Simulation summary

GeSi₃ [P2/m], (010) plane strained biaxially by -1.5%; HISS; average volume per atom 20.0 A^3/atom
Ge₃PtSe₄Te₄ [Cm]; LDA (remark: doubtful: it includes the strain energy of another functional's geometry); formation energy per atom -0.11 eV atom⁻¹
Al₃AsBSb₃ [Amm2]; r²SCAN; directional harmonic mean hole mass ⟨1/m_h*⟩⁻¹ 0.173 m_0; max. Γ phonon freq. (computed cell) 524.1 1/cm; enthalpy of mixing ΔH_mix from the Amm2 end members Al₃BSb₄ and Al₃BAs₄ -42.87 meV atom⁻¹
Bi₂Ca₂O₇ [P1̄]; PBEsol (remark: doubtful); static dielectric constant ε_0 14.9
GaScSe₆Zn₃ [R3m]; HSE06; average volume per atom 23.8 A^3/atom
AuGaLaZn₂ [Imm2]; PBEsol; longitudinal sound speed in the polycrystalline material 3.689 km/s; transverse sound velocity v_t of the polycrystalline aggregate 1.646 km/s; Debye temperature from elastic constants 205.2 K
wurtzite CdSe [P63mc]; RS-DDH; theoretical energy gap 1.66 eV; vs experiment: band gap = 1.75 eV (hexagonal)
Zr2TaRu6In3 [Cmmm]; N12; formation energy per atom -0.39 eV atom⁻¹
Al₆BSb₇ [R3m]; PET-OMat-S (machine-learned potential); c44 25.99 GPa; VRH Poisson's ratio 0.266; empirically estimated Vickers hardness 4.338 GPa; longitudinal sound speed in the polycrystalline material 4.604 km/s; transverse sound velocity v_t of the polycrystalline aggregate 2.599 km/s; Debye temperature from elastic constants 281.5 K
SeTeW [C2/m]; HSE06+D3(BJ); average DOS within approximately ±0.2 eV of the Fermi level 0.167 states/eV per atom
PtCo2Pd [P4mm]; PBEsol; average DOS within approximately ±0.2 eV of the Fermi level 0.980 states/eV per atom; average Fermi velocity 3.723 10⁵ m/s; spin polarization P close to the Fermi level -54.80 %; Voigt–Reuss–Hill shear modulus 102.2 GPa; Hill Young's modulus E_H 268.0 GPa; c11 419.6 GPa
YZrNi4Ga2 [P-6m2]; r²SCAN+rVV10; average volume per atom 15.1 A^3/atom